According to r2SCAN+rVV10, C12H16N2O5S (P-1, No. 2) has a hole mass (along a) of 4.2 m_e. According to DFT-r2SCAN, K2Tl4O7 (P-31m, No. 162) has a hole mass (in the ab plane) of 2.8 m_e and a hole mass (along c) of 3.5 m_e. According to DFT-r2SCAN, Cd(SH)Cl (Pmn21, No. 31) has a hole mass (along a) of 0.36 m_e, a hole mass (along c) of 1.9 m_e and a hole mass (along b) of 5.8 m_e. According to r2SCAN+rVV10, K4Y3UTe8 (R-3m, No. 166) has a hole mass (in the ab plane) of 6.4 m_e. According to r2SCAN+U, FeBO3 (P21/c, No. 14) has a hole mass (at 25° from [101]) of 3.0 m_e, a hole mass (along b) of 3.6 m_e and a hole mass (at 18° from [10−1]) of 20 m_e. At the DFT-r2SCAN level, K2PtO2 (Cmc21, No. 36) shows a hole mass (along a) of 0.91 m_e and a hole mass (along c) of 7.8 m_e. At the r2SCAN+U level, NiMn15O32 (R-3m, No. 166) shows a hole mass (in the ab plane) of 8.8 m_e and a hole mass (along c) of 8.4 m_e. At the DFT-r2SCAN level, hexagonal PuH3 (P63/mmc, No. 194) shows a hole mass (in the ab plane) of 0.99 m_e and a hole mass (along c) of 8.1 m_e.